{"compound": "SiF4* → SiF3* + F* on the Si-terminated Mo5Si3(110) surface", "method": "optB88-vdW//rev-vdW-DF2", "remark": "the same calculation in rev-vdW-DF2 missed its lab check", "activation barrier from the adsorbed reactant [eV]": 0.84, "energy of the transition state relative to the gas-phase reactant [eV]": 0.54}
{"compound": "elementary step SiH3CH3(ads) → CH3(ads) + SiH3(ads) on MnP-structured RhSi(011) (cell axes b < a < c) terminated by Si, at Si precoverage of 12.6 nm⁻²", "system": "1.58 nm² surface supercell", "method": "rev-vdW-DF2", "remark": "this method missed its lab check on clean surfaces' barriers; the search may have missed a lower arrangement of the layer", "activation barrier from the adsorbed reactant [eV]": 1.58, "reverse activation barrier from the separately adsorbed products [eV]": 2.36, "energy of the transition state relative to the gas-phase reactant [eV]": 1.23}
{"compound": "reaction NiCp(NO)* → Ni(cyclo[CCHCHCHCH])(NO)* + H* on Ni/Si-terminated NiSi(010) (axes b < a < c)", "method": "optB88-vdW//rev-vdW-DF2", "remark": "the same calculation in rev-vdW-DF2 missed its lab check", "activation barrier from the adsorbed reactant [eV]": 1.45, "energy of the transition state relative to the gas-phase reactant [eV]": -1.48}
{"compound": "the reaction Al(N(CH3)3)* → Al* + N(CH3)3* on Rh(111) precovered with 9.9 AlCl per nm²", "system": "1.01 nm² cell", "method": "optB88-vdW//rev-vdW-DF2", "remark": "the same calculation in rev-vdW-DF2 missed its lab check on clean surfaces' barriers; the surface itself rearranges; the layer rearranges into a higher form than its reference, and a lower one may exist; an adsorbed state may be short-lived; the saddle has no imaginary mode on a rigid slab", "activation barrier from the adsorbed reactant [eV]": 0.67}